NaCa₂TaO₅ in Immm, no. 71 was studied in r2SCAN, where its calculated electronic band gap equals 3.7 eV.
Within SevenNet-l3i5 (machine-learned potential), NiAuSn₄ in P4/mmm, no. 123 is found to have a volume per atom of 24 A^3/atom.
ScTiCu₄Al₂ in P4/mmm, no. 123 was studied in PBEsol, where its ρ(300 K) equals 14 uOhm cm.
Within HSE06, Rb2Ag2TiSe4 in C222 is found to have an effective mass of electrons of 0.82 m0.